Calculated properties

Crystal & Case & Functional & Remark & Result \\
\hline
Ga-on-Si substitutional defect near the amorphous SiO$_2$/amorphous InGaZnO$_4$ heterointerface & site in the amorphous SiO$_2$ film, 0.3 Å off interface 2, CN = 4 (O) & HISS & one site in one model; involves a charge at which the stack's own anions bond to each other; the same calculation in HSE06 missed its lab check & +1/0 trap level above the valence band edge of amorphous InGaZnO$_4$ 0.95 eV \\
N on O's site near the interface of amorphous Al2O3 on amorphous InGaZnO4 & 2.7 Å into the amorphous InGaZnO4 from interface 2, at a site bonded to 1 Ga + 2 In + 1 Zn & HISS & one site in one model; a metastable level in HSE06; the glass itself may hold the carrier; includes a wider rearrangement of the stack; the same calculation in HSE06 missed its lab check & +2/+1 trap level above the valence band edge of amorphous InGaZnO$_4$ 2.70 eV; +1/0 trap level above the valence band edge of amorphous InGaZnO$_4$ 3.35 eV \\